Computed values

optB86b-vdW gives the neutral point defect Ga(In) in hexagonal Ti₂Pd₂InGa (P6̄m2) (36-atom supercell) a density of states within about 0.4 eV of the Fermi level of 0.757 states/eV per atom.
rVV10 gives monoclinic TaW₃S₇Se (Pm) a density of states within about 0.4 eV of the Fermi level of 0.290 states/eV per atom.
HSE12 gives hexagonal Pt₅Al (101̄0) (P6̄2m) (16.6 Å slab) (remark: doubtful: it includes the strain energy of another functional's geometry) a surface energy of 1.94 J/m2.
DFT (r2SCAN) predicts that the neutral point defect V(In) (site 4 of 6) in triclinic In₆AlSb₇ (P1) (28-atom supercell) has a calculated widest gap near the Fermi level of 0.316 eV and a calculated gap between filled and empty levels of 0.000 eV.
WC gives orthorhombic Zr₂TaGe₆ (C222) (remark: doubtful: it includes the strain energy of another functional's geometry) an energy of formation of -0.50 eV/atom.
HSEsol gives tetragonal LaGa₃Al (100) (I4mm) (6.7 Å slab) a work function of 4.08 eV.
DFT-PBEsol predicts that the point defect Nb(Ta) in cubic K₂TaRuO₆ (Fm3̄m) (1/4 substitution) (remark: not the ground state; doubtful) has a substitution energy of 0.42 eV.
DFT (LDA) predicts that a neutral Sc vacancy in Ca2Sc2Sb2P (I4/mmm) (35-atom cell) has a density of states within about 0.4 eV of the Fermi level of 0.468 states/eV per atom.
HISS predicts that tetragonal Ti₅In₂Sn (100) (I4/mmm) (8.3 Å slab) has a density of states within about 0.2 eV of the Fermi level of 0.600 states/eV per atom.
hybrid DFT (HSE06) predicts that Ta2SiGe3 (Amm2) has a volume of 15.6 Å³/atom.
DFT (LDA) gives the neutral point defect V(Y) (5-fold site) in rhombohedral Y₈NSe₃S₃ (R3̄m) (30-atom supercell) a density of states within about 0.4 eV of the Fermi level of 0.433 states/eV per atom.
DFT (LDA) gives the point defect W(Sb) (site 2 of 2) in trigonal GST-147 (1/16 substitution) a net spin moment of the cell of 3 μB and a largest spin moment on one atom of 1.729 μB.
r2SCAN+D3(BJ) predicts that a neutral La interstitial in La4Cu3S4O4 (Fmm2) (30-atom cell, from the pure elements) has a defect formation energy of -0.91 eV.
PET-OMat-S (machine-learned potential) predicts that orthorhombic Ti₂Rh₄NiPd (Cmmm) has a volume of 14.0 Å³/atom.
DFT (r2SCAN) predicts that tetragonal Al₅NP₄ (I4̄) has a volume of 17.9 Å³/atom.
DFT (LDA) predicts that orthorhombic BaSrCa₂Zn₂N₄ (Amm2) has a volume of 17.5 Å³/atom.
WC gives monoclinic Rb₂Se₅ (C2/m) (remark: without LO-TO splitting) a top optical phonon of 235 cm-1.
SevenNet-0 (machine-learned potential) predicts that a (101̄0) slab of trigonal dititanium carbide (Ti₂C) (P3̄m1) (10.5 Å slab) has a surface energy of 2.56 J/m2.
MACE-MPA-0 (machine-learned potential) gives Ti6TlSnC2 (Fm-3m) a transverse speed of sound in a polycrystal of 3.311 km/s and an elastic Debye temperature of 443.7 K.
hybrid DFT (HSE06) gives the point defect Pt(Ni) in tetragonal MgNi₂P₂ (I4/mmm) (1/10 substitution) a density of states within about 0.4 eV of the Fermi level of 0.297 states/eV per atom.
hybrid DFT (HSE06) gives the neutral point defect Znᵢ in orthorhombic Zn₄SSe₂Te (Amm2) (32-atom supercell) a largest shift of a host atom of 0.898 Å.
hybrid DFT (HSE06) predicts that Al substituting for Si in CeMo2CSi2 (P4/mmm) (1 in 8) has a density of states within about 0.4 eV of the Fermi level of 0.529 states/eV per atom.
vdW-DF3-opt1 gives the neutral point defect V(Ti) (site 2 of 4) in monoclinic Ti₄Nb₃ (P2₁/m) (28-atom supercell) a density of states within about 0.4 eV of the Fermi level of 1.430 states/eV per atom.
hybrid DFT (HSE06) predicts that K2TlSbCl6 (R3) has a calculated widest gap near the Fermi level of 3.365 eV and a calculated gap between filled and empty levels of 3.365 eV.